Simulation summary

* SiC (space group F-43m), B on Si's site at the extrinsic stacking fault on (111), charge -1: DFT-r2SCAN (remark: not checked against measurements) segregation energy (on the site nearest the fault plane, negative if bound, from the side of the polar fault on which the guest's energy is lower) 0.116 eV, segregation energy (on the lowest site near the fault, negative if bound, from the side of the polar fault on which the guest's energy is lower) 0.018 eV
* elemental ruthenium (Ru) (space group No. 194), S replacing Ru at the peak of the γ-surface path for a 1/3[1-100] displacement on (0001): PBEsol on r2SCAN geometries (remark: not checked against measurements; the reference site may not be converged; a lower structure may be missing) segregation energy (on the site nearest the fault plane, negative if bound) -0.871 eV